{"compound": "Ru(PhEt)(chd) adsorbed on Ru(10-11)", "system": "PhEt: ethylbenzene, chd: 1,3-cyclohexadiene", "method": "detailed balance with unit sticking on r2SCAN+rVV10//rev-vdW-DF2", "remark": "the same calculation in rev-vdW-DF2 missed its lab check on binding energies", "log10 of the desorption rate constant in s⁻¹ (200 °C)": -9.0, "log10 of the desorption rate constant in s⁻¹ (300 °C)": -4.3, "log10 of the desorption rate constant in s⁻¹ (400 °C)": -1.0}
{"compound": "the gas-phase dissociative electron attachment e⁻ + AsBr3 → AsBr2 + Br⁻", "method": "PBE0-D3(BJ)//ωB97X-D3(BJ)", "remark": "not checked against measurements", "thermochemical threshold energy at 0 K [eV]": -0.69}